Computed values

r2SCAN run on La6 O12 U1 in No. 148 finished: proportion of the phonon thermal conductivity due to interband tunnelling at 300 K in r2SCAN = 9 %, mean phonon Γ/ω (r2SCAN, 300 K) = 2.4 %, phonon thermal conductivity κph in the direction where it is highest, from the Boltzmann equation with r2SCAN at 300 K = 5.00 W/(m·K), Λ at κ_cum/κL = 0.5 (r2SCAN phonon BTE, 300 K) = 45.7 nm, Tr(κL)/3 of the isotopically pure material at 300 K (BTE, r2SCAN functional) = 4.42 W/(m·K), four-phonon (4ph) share of scattering among the phonons responsible for heat transport at 300 K from the Peierls–Boltzmann equation in r2SCAN = 5 %
PBEsol, from the optical spectrum run on Cu1 P2 Zr2 in No. 194, wavelength: 633, thickness: 10 finished: free-carrier plasma energy = 4.70 eV